When a Ta atom (bonded to 5 F, and to O of the surface) of intact adsorbed TaF5 on α-cristobalite SiO₂(101) surface with 2.4 OSi(CH3)3 and 2.4 OH groups per nm² (coverage 0.61 × 10¹⁴ cm⁻²) is calculated with r2SCAN+rVV10 (remark: one of several forms of this termination), the distance from Ta to its nearest bonded F neighbour is 1.85 Å, the longest Ta-F bond distance is 1.90 Å, the r(Ta_ads–O_surf) is 2.22 Å and the vertical position with respect to the top non-H surface atom prior to adsorption is -1.4 Å.